monoclinic Mg3CdSSeTe2 in No. 8, external pressure of 3 GPa; r²SCAN (remark: without LO-TO splitting); highest zone-center phonon frequency 344 cm⁻¹
Sn$_2$Ge$_2$SSe$_3$ in Pm, (001)-plane biaxial strain: +1%; r2SCAN+rVV10 (remark: without LO-TO splitting); highest zone-center phonon frequency 260 cm⁻¹
AlGa$_4$P$_4$As in I-4m2; r²SCAN (remark: without LO-TO splitting); highest zone-center phonon frequency 457 cm⁻¹
PtCuCaSi$_2$ in I-4m2, (001)-plane biaxial strain: +1.2%; GGA-PBEsol (remark: without LO-TO splitting); highest zone-center phonon frequency 407 cm⁻¹
Zn$_2$Hg$_2$MgSe$_5$ in Imm2; r²SCAN (remark: without LO-TO splitting); highest zone-center phonon frequency 315 cm⁻¹
CuCo$_2$Mg$_3$ in Cmmm; GGA-PBEsol (remark: without LO-TO splitting); highest zone-center phonon frequency 336 cm⁻¹
AuIrTi$_4$ in P4/mmm; r²SCAN (remark: without LO-TO splitting); highest zone-center phonon frequency 343 cm⁻¹
CuAg$_4$ in Immm; r²SCAN (remark: without LO-TO splitting); highest zone-center phonon frequency 166 cm⁻¹